Within DFT-PBE, AlN (aluminum nitride) (ε_[0001] = -0.8%, uniaxial) is found to have an electron band mass of 0.29 m₀. Within GW (G₀W₀@PBE), Na3SbS4 (space group I-43m) (+2% uniaxial strain along [111], other dimensions held) is found to have a calculated minimum direct band gap of 3.422 eV. Within DFT-PBEsol, MnZnTe2 (space group P-4m2) (-0.75% biaxial strain in the (001) plane) is found to have a harmonic mean of the directional hole effective masses of 0.668 m₀, a largest single-site spin moment (m_max) of 3.997 μB, a ΔE vs. the undeformed cell of 0.474 meV/atom and a half-trace of the in-plane stress tensor (compression negative) of -0.342 GPa. orthorhombic Ho8Nd4Mn5Bi (space group Immm) was studied in DFT-PBE, where its cell volume per atom equals 26 Å3/atom. Within DFT-PBE, w-boron nitride (space group P6_3mc) (biaxial ε∥ = +1.2%, (0001) plane) is found to have an out-of-plane strain ε⊥ for the (0001) orientation of -0.138 %. Within DFT-PBEsol, rhombohedral ordered Si0.5Ge0.25Sn0.25 (space group R3m) (remark: without LO-TO splitting) is found to have a highest-frequency Γ mode without LO–TO splitting of 383 cm-1. monoclinic GaAlO3 (space group P2_1) (ε_[100] = +0.75%, uniaxial) was studied in DFT-PBEsol, where its ΔE vs. the undeformed cell equals 0.156 meV/atom and its tension-positive uniaxial stress equals 0.672 GPa. tetragonal CoNiCu (space group I4mm) was studied in DFT-PBEsol, where its K0 equals 205 GPa.